TASK on r²SCAN geometries gives tetragonal SnO<sub>2</sub> (P42/mnm) with 4.17% of the Sn atoms replaced by Nb (1.1×10²¹ cm⁻³) (periodic array of neutral dopants, at the undoped r2SCAN lattice, no spin-orbit coupling) (remark: not checked against measurements; dopant states pin the Fermi level, so the carrier count is an estimate) a mean energy of the second-lowest majority-spin Nb d level in the conduction band (above the valence band edge) of 4.58 eV, a bottom of the second-lowest majority-spin Nb d level in the conduction band (above the valence band edge) of 4.38 eV, a top of the second-lowest majority-spin Nb d level in the conduction band (above the valence band edge) of 4.70 eV, a filling of the second-lowest majority-spin Nb d level in the conduction band of 0.0 % and a share on Nb of the second-lowest majority-spin Nb d level in the conduction band of 72 %.
TASK on r²SCAN geometries gives InGaZnO4 (R3m) with Nb on 25% of the Ga sites (3.1×10²¹ cm⁻³) (crystal with Ga and Zn in separate layers, periodic array of neutral dopants, at the undoped r2SCAN lattice, site symmetry m, no spin-orbit coupling) (remark: not checked against measurements; another form is close in energy, and other methods may prefer it; its carriers are neither clearly free nor bound) a mean energy of the second-lowest majority-spin Nb d level in the conduction band (above the valence band edge) of 4.67 eV, a bottom of the second-lowest majority-spin Nb d level in the conduction band (above the valence band edge) of 4.29 eV, a top of the second-lowest majority-spin Nb d level in the conduction band (above the valence band edge) of 5.40 eV, a filling of the second-lowest majority-spin Nb d level in the conduction band of 0.0 % and a share on Nb of the second-lowest majority-spin Nb d level in the conduction band of 64 %.
TASK on r²SCAN geometries predicts that crystalline InGaZnO<sub>4</sub> (R3m) at a substitutional Nb doping level of 1.4×10²¹/cm³ (Ga-site fraction 11.1%) (crystal with Ga and Zn in separate layers, periodic array of neutral dopants, at the undoped r2SCAN lattice, site symmetry m, no spin-orbit coupling) (remark: not checked against measurements; another form is close in energy, and other methods may prefer it) has a mean energy of the second-lowest majority-spin Nb d level in the conduction band (above the valence band edge) of 3.98 eV, a bottom of the second-lowest majority-spin Nb d level in the conduction band (above the valence band edge) of 3.92 eV, a top of the second-lowest majority-spin Nb d level in the conduction band (above the valence band edge) of 3.99 eV, a filling of the second-lowest majority-spin Nb d level in the conduction band of 0.0 % and a share on Nb of the second-lowest majority-spin Nb d level in the conduction band of 74 %.